CdMg5O6 (space group Cm, #8) (in the Mg5ZnO6 lattice) was studied in PBEsol, where its electron effective mass equals 0.34 electron masses.